DFT results

[HISS] W2RuNi, slab model of the (100) surface, about 8 Å thick ({110} on the underlying tetragonal axes): computed band-gap energy = 0.00 eV
[HISS] W3Mo3Al2 (10-10) (R32), 8.1 Å film: average DOS within approximately ±0.2 eV of the Fermi level = 0.448 states/eV per atom